DFT results

r2SCAN predicts that In3PtRhTi3 in #174 has an electron occupation of the 3d subshell per titanium atom of 2.8, a normalized first moment of the occupied Ti 3d projected density of states about EF of -2.02 eV, an electron occupation of the 4d subshell per rhodium atom of 8.3, a normalized first moment of the occupied Rh 4d projected density of states about EF of -3.23 eV, an electron occupation of the 5d subshell per platinum atom of 8.9 and a normalized first moment of the occupied Pt 5d projected density of states about EF of -4.13 eV.
r2SCAN gives Pt9TiSc2 in #123 an electron occupation of the 3d subshell per scandium atom of 1.8, a normalized first moment of the occupied Sc 3d projected density of states about EF of -3.17 eV, an electron occupation of the 3d subshell per titanium atom of 2.7, a normalized first moment of the occupied Ti 3d projected density of states about EF of -3.02 eV, an electron occupation of the 5d subshell per platinum atom of 8.9 and a normalized first moment of the occupied Pt 5d projected density of states about EF of -3.54 eV.